Calculated properties

At the optB88-vdW//r²SCAN+rVV10 level, HfCl4 adsorbed on a full inhibitor layer of 2,2,6,6-tetramethyl-3,5-heptanedione (enol) (bound by Hthd → C11H19O2* + ½ H2; 1.3 per nm²), less one molecule per cell, on bare W(110) slab (1.48 nm² cell) (remark: not checked against measurements) shows a molecular adsorption energy (negative if bound) of -2.95 eV. According to HSE06-D3(BJ)//r²SCAN+rVV10, H2 adsorbed on methylated amorphous SiO2 (a model of SiOCH), with 2.8 Si-CH3 and 1.4 OH per nm², carrying the product of O-H* + Ru(tmm)(CO)3 → O-Ru(CO)3(tmm·H)* (1.45 nm² cell) (remark: not checked against measurements; one patch of a glass that a learned potential made; the precursor's own reaction is doubtful; the slab may have a lower form) has a molecular adsorption energy (negative if bound) of -0.08 eV.